Within DFT (PBEsol), La$_4$PdPt$_3$Si$_4$ (space group #9) is found to have a density of states within about 0.4 eV of the Fermi level of 0.667 states/eV per atom and an energy relative to the C2 order of 0.044 meV/atom.

Within r2SCAN meta-GGA, UCo$_2$Ge$_2$ (space group #123) (remark: doubtful) is found to have a density of states within about 0.4 eV of the Fermi level of 0.669 states/eV per atom, a spin polarisation near the Fermi level of 23.54 % and a largest spin moment on one atom of 2.344 μB.

NbNi$_3$ (space group #11) was studied in DFT (PBEsol), where its density of states within about 0.4 eV of the Fermi level equals 0.577 states/eV per atom.

NpSi$_2$ (space group #15) ((001)-plane biaxial strain: +4.5%) was studied in PBEsol+SOC, where its density of states within about 0.4 eV of the Fermi level equals 1.674 states/eV per atom, its largest spin moment on one atom equals 3.095 μB and its largest orbital moment on one atom, in size equals 2.834 μB.